DFT results

| formula | space group | functional | electric field gradient V_zz at Cl [×10²¹ V/m²] | η of the EFG at Cl | abs(C_Q) for Cl [MHz] | highest nuclear quadrupole resonance frequency of chlorine [MHz] |
|---|---|---|---|---|---|---|
| monoclinic C9H7ClO2 | #14 | r²SCAN+rVV10 | 32.6 | 0.02 | 64.4 | 32.2 |